Simulation summary

AlB2-type ZrB2, -2.4% (11-20) biaxial strain / DFT (PBEsol) / strain perpendicular to the (11-20) plane: 0.820 %
tetragonal Pt5AlP in No. 123 / DFT-LDA / volume: 14.5 A^3/atom
rock-salt BaSe in No. 225, under 1 GPa / HSE06@PBE / theoretical bandgap: 2.66 eV; vs observed: BaSe (NaCl type, Fm-3m) at ambient pressure: band gap = 3.42 eV (single crystal, 2 K, indirect, X conduction band to Gamma valence band)
zinc-blende ZnS, under 2.5 GPa / HSE06@PBE / theoretical minimum direct band gap: 3.549 eV; vs observed: ZnS (cubic, F-43m) at ambient pressure: band gap = 3.8 eV (single crystal)